Computed values

According to r2SCAN, the (0001) surface plane of beta-Si3N4 (7.3 Å slab) has an electron affinity of 3.58 eV. Measurements on Si3N4 (amorphous) find an electron affinity of 2.1 eV.
At the r2SCAN level, the (100) surface plane of TiO2-II (9.1 Å slab) shows an electron affinity of 5.35 eV. As measured, TiO2 (phase not stated) has an electron affinity of 4.2 eV (approximate, solar cell photoanode).
At the PBE level, the (110) surface plane of zinc-blende BAs (6.8 Å slab) shows an electron affinity of 4.80 eV.
At the HSE03 level, the (110) surface plane of zinc-blende BSb (7.4 Å slab) shows an electron affinity of 4.36 eV.